Computed values

According to DFT-PBEsol, C8 Hf1 Ta7 [P2/m] has a near-Fermi-level density of states (DOS, window half-width ≈ 0.4 eV) of 0.296 states/eV per atom.

At the DFT-r2SCAN level, the neutral gold vacancy (V_Au) in Au1 La5 Ru2 [Fmmm] (simulation box of 32 atoms) shows a near-Fermi-level density of states (DOS, window half-width ≈ 0.4 eV) of 0.891 states/eV per atom.

At the HISS level, the (010) face of As4 B2 Ga1 In1 [P1] (d_slab = 5.5 Å) (remark: doubtful: it includes the strain energy of another functional's geometry) shows an E_surf of 0.76 J/m^2.

According to BLYP, Ag2 Co3 [P3m1] (remark: doubtful: it includes the strain energy of another functional's geometry) has a formation energy per atom of 0.29 eV/atom.

According to HISS+SOC, the (001) face of Ag1 S2 [Pa-3] (d_slab = 12.2 Å) has a calculated band gap of 0.00 eV.

At the DFT-PBEsol level, Hf3GeO8 [P2] shows a 50th-percentile optical transition energy of 8.815 eV and an enthalpy of mixing ΔH_mix from the Pbcn end members GeO2 and HfO2 of 24.93 meV/atom.

According to r²SCAN+SOC, arsenic incorporated on the antimony sublattice (As_Sb) (site 2 of 3) in Au1 La2 Pd3 Sb4 [C222] (substituted fraction x = 1/12) (remark: doubtful: it includes the strain energy of another functional's geometry) has an energy of substitution of -0.16 eV.

According to DFT-HSE06, the (100) surface of ZrPd3 [I4/mmm] (4.0 Å film) has a near-Fermi-level density of states (DOS, window half-width ≈ 0.2 eV) of 0.308 states/eV per atom.

According to DFT-HSE06, Rb2LaOsO6 [Fm-3m] has a calculated band gap of 0.00 eV.

According to DFT-HSE06, the (11-20) face of Cu1 Si1 Y1 [P63/mmc] (d_slab = 8.2 Å) has a calculated band gap of 0.00 eV.

At the HSEsol level, Cs4CdNi3F12 [R-3m] shows a calculated width of the largest electronic gap close to E_F of 5.545 eV, a calculated electronic gap between occupied and empty levels of 5.545 eV and a largest single-site spin moment (m_max) of 1.786 μB.

According to EAM (force field), the (110) surface of Fe3Pt2Pd [P4/mmm] (7.6 Å film) has an E_surf of 2.34 J/m^2.

At the HISS level, a two-dimensional structure of Ga6 In2 S1 Se7 [Cm] (1 layer thick) shows a calculated band gap of 3.01 eV.

At the DFT-r2SCAN level, a (010) film of CuInS2 (about 8 Å thick (on the ordered crystal's own axes)) shows a VBM depth below vacuum of 5.27 eV.

According to LAK, the (010) face of Ag2 O2 Pd1 [Immm] (d_slab = 9.0 Å) (remark: doubtful: it includes the strain energy of another functional's geometry) has an E_surf of 0.77 J/m^2.

At the DFT-PBEsol level, Au1 Cl6 Cu1 Rb2 [I4/mmm] shows a formation energy per atom of -1.14 eV/atom.